Task: estimate the scalar-relativistic r2SCAN result for an isolated pair of neutral Y and Hg atoms (lowest electronic state found, positive if the Hg end is positive).
Answer: dipole moment (2.4 Å apart) -2.08 D, dipole moment (2.6 Å apart) 0.01 D, dipole moment (2.8 Å apart) -0.05 D and dipole moment (3 Å apart) -0.12 D

Q: What does DFT-r2SCAN give for β-Ga2O3 (C2/m) with Tl on 4.17% of the Ga sites (1.6×10²¹ cm⁻³) (periodic array of neutral dopants, site beside 6 O, at the undoped r2SCAN lattice, site symmetry m, no spin-orbit coupling) (remark: the same calculation in HSE06 missed its lab check)?
A: The calculated change in the band gap on doping (between the host-like band edges) is -0.157 eV.